First-principles data

At the SG4 level, the (010) face of LaY₃S₆ (lanthanum yttrium sulfide) (space group P2₁/m, No. 11) (7.9 Å thick film) shows an EA of 3.48 eV.

At the BEEF-vdW level, the (110) face of CaZnP (calcium zinc phosphide) (space group C2/m, No. 12) (14.9 Å thick film) (remark: doubtful: it includes the strain energy of another functional's geometry) shows an E_surf of 1.00 J/m².

At the HISS level, a neutral Pt vacancy (12-fold site) in MgPt5Ga (space group P4/mmm) (28-atom cell) shows a density of states within about 0.4 eV of the Fermi energy of 0.407 states/eV per atom.

According to TPSS, the (001) surface of K2TiBr4I2 (space group C2/m) (12.5 Å film) has an EA of 4.64 eV.

At the r²SCAN level, kagome FeGe shows a density of states within about 0.4 eV of the Fermi energy of 0.541 states/eV per atom, a near-E_F spin polarization of -6.16 % and a maximum atom-resolved spin moment of 2.419 μB. When FeGe (P6/mmm) is measured, the ordered moment is 1.7 μB (hexagonal, for Fe, neutron diffraction).

According to GGA-PBEsol, the Ru-Rh compound RuRh₃ (space group I4/mmm, No. 139) has a bulk modulus of 309 GPa.

At the r2SCAN+D4 level, LiBiF₄ (lithium bismuth fluoride) (space group I4₁/a, No. 88) shows a ΔE_f of -2.82 eV per atom.

At the HSE12 level, the Hf-Pd-In compound HfPd₆In (space group P4/mmm, No. 123) shows a theoretical bandgap of 0.00 eV.